Simulation summary

When the As_Si-Pt_Si associate in Si-I (charge 0, spin 1/2, about Cs symmetry, nucleus: Pt with 3 Si at 2.31 to 2.33 Å and 1 As at 2.43 Å, part of the defect and with the most spin) is calculated with PBEsol on HSE06 geometries (remark: transition-metal guests' couplings missed their lab check; much of the isotropic part may be the PAW potential's error; the orbital term is left out, and may be large), the A_iso(¹⁹⁵Pt) is -95.2 MHz.